First-principles data

crystal & space group & theory & remark & MgZr3Ir2NiAl2–MgZr3Ir2NiGa2 mixing energy (Amm2 endmembers as reference) [meV per atom] \\
\hline
MgZr3Ir2NiAlGa & Pm & TM & doubtful: it includes the strain energy of another functional's geometry & -1.083 \\